First-principles data

1. wurtzite aluminum arsenide (P6₃mc, #186), neutral arsenic self-interstitial, 36 atoms per supercell: PBE+D4 (remark: doubtful) net spin moment of the cell 0.499 μB, largest spin moment on one atom 0.147 μB
2. zinc blende gallium(III) phosphide (F4̄3m, #216), neutral gallium self-interstitial, 32 atoms per supercell: MS2 (remark: doubtful) net spin moment of the cell 0.000 μB, largest spin moment on one atom 0.000 μB
3. SnGeSi₂O₈ (P1, #1), aluminum on the silicon site (site 2 of 2), 1-in-4 replacement: DFT-PBEsol net spin moment of the cell 1 μB, largest spin moment on one atom 0.221 μB
4. Mg2H2O3 (P-3m1), P substituting for O (6-fold site), 1 in 12: PBEsol+D3(BJ) (remark: doubtful) net spin moment of the cell 0.000 μB, largest spin moment on one atom 0.000 μB